At the DFT-r2SCAN level, a neutral Na interstitial in NaAlP2S6 (Fdd2) (40-atom cell, from the pure elements) shows an E_f of -0.27 eV. At the PET-OMat-S (machine-learned potential) level, C₁₂Hf₃Si₆WZr₂ (P31m, #157) shows a transverse elastic wave velocity in the polycrystal of 3.081 km/s and a Debye temperature from elastic constants of 437.3 K. At the DFT-HSE06 level, a substitutional N impurity at the S site (next to 1 Ga and 3 Rh) in GaRh₅S₈ (F222, #22) (substituted fraction x = 1/16) shows a substitution energy of 3.12 eV. According to TM, the neutral Li interstitial in InN₂Sc (Pmmm, #47) (24-site supercell) has a theoretical largest energy gap near the Fermi level of 1.178 eV and a theoretical energy separation between the highest filled and lowest empty states of 0.000 eV. According to DFT-PBEsol, a substitutional Se impurity at the As site in AsIn₂P (P4/mmm, #123) (substituted fraction x = 1/8) has a substitution energy of -1.08 eV. According to DFT-r2SCAN, a substitutional As impurity at the Bi site in BiCoLa₃ (I4/mcm, #140) (substituted fraction x = 1/6) has an atomic volume change ΔΩ/Ω_0 of -0.674 %. At the DFT-HSE06 level, the (010) surface of Cu2HfS3 (P21/m) (5.5 Å film) shows a surface energy σ of 0.66 J m-2. According to DFT-HSE06, the (10-10) surface of NiAs-type MgSe (P63/mmc) (10.0 Å film) has an average nearest-neighbour interatomic distance of 2.689 Å, a slab thickness between the outermost nuclei of 8.847 Å and a shortest interatomic distance d_min of 2.666 Å. According to r2SCAN+D3(BJ), the NOSc₂(001) surface (C2/c, #15) (thickness t = 4.4 Å) has a surface energy σ of 1.69 J m-2. At the DFT-PBEsol level, a substitutional Br impurity at the Cl site in Bi₂ClO₄Sm (P4/mmm, #123) (substituted fraction x = 1/4) shows a near-Fermi-level density of states (DOS, window half-width ≈ 0.4 eV) of 0.688 states/eV per atom, a spin polarization ratio near the Fermi energy of 99.15 %, a total spin moment m_s of the cell of 19.98 μB and a max. atomic spin moment m_s of 4.967 μB. At the N12 level, a neutral Si-on-Pt antisite defect in Ni₂PtSi₃ (R3m, #160) (24-site supercell) shows a near-Fermi-level density of states (DOS, window half-width ≈ 0.4 eV) of 0.376 states/eV per atom. According to DFT-PBEsol, the neutral Cu interstitial in As₂In₃Sb (P3̄m1, #164) (24-site supercell) has a near-Fermi-level density of states (DOS, window half-width ≈ 0.4 eV) of 0.444 states/eV per atom. According to DFT-HSE06, AlTi₃Zn (Cmcm, #63) (remark: doubtful: it includes the strain energy of another functional's geometry) has a ΔH_f of -0.24 eV/atom. At the DFT-PBEsol level, Ag₃AuPt₂ (P3̄m1, #164) (remark: without LO-TO splitting) shows a highest-frequency Γ mode without LO–TO splitting of 200 cm-1. According to DFT-PBEsol, the Mg₂NiRhSb₂(010) surface (Ibam, #72) (thickness t = 12.4 Å) has a surface energy σ of 0.69 J m-2. According to DFT-PBEsol, the neutral O interstitial in Ca₂Pt₃Rh (R3̄m, #166) (24-site supercell) has a near-Fermi-level density of states (DOS, window half-width ≈ 0.4 eV) of 0.515 states/eV per atom. At the PET-OMat-S (machine-learned potential) level, a neutral Ni vacancy in Mg2Ni3As (R-3m) (24-atom cell, from the pure elements) shows an E_f of 1.10 eV. At the HISS level, the (101) surface of Y5Sc4Rh4 (I4/m) (11.8 Å film) (remark: doubtful: it includes the strain energy of another functional's geometry) shows a surface energy σ of 1.09 J m-2. According to rVV10, a two-dimensional crystal of PbTe₂Zn (R3m, #160) (thickness 1 layer) (remark: doubtful) has an ionization energy of 5.67 eV. At the PBEsol+D3 level, the AlIn₄P₂Sb₃(100) surface (C2, #5) (thickness t = 19.5 Å) (remark: doubtful: it includes the strain energy of another functional's geometry) shows a surface energy σ of 0.86 J m-2. At the DFT-HSE06 level, the Ag₃Cu(100) surface (P4/nmm, #129) (thickness t = 7.1 Å) shows a theoretical energy band gap of 0.00 eV. According to optB86b-vdW+U, a substitutional Cu impurity at the Hf site in 1T-HfS₂ (P3̄m1, #164) (substituted fraction x = 1/9) (remark: doubtful: the moment doesn't fit the electron count, so bands are partly filled on this k-mesh) has a total spin moment m_s of the cell of 0.627 μB and a max. atomic spin moment m_s of 0.154 μB. According to DFT-PBEsol, the Ca₄LaSr₂(112̄0) surface (P3m1, #156) (thickness t = 7.8 Å) has a surface energy σ of 0.51 J m-2. At the HISS level, a substitutional S impurity at the Cl site (site 3 of 3) in a sheet of Cl₃INV (16.7% S-doped) (remark: doubtful) shows a theoretical largest energy gap near the Fermi level of 1.572 eV, a total spin moment m_s of the cell of 0.000 μB and a max. atomic spin moment m_s of 0.570 μB.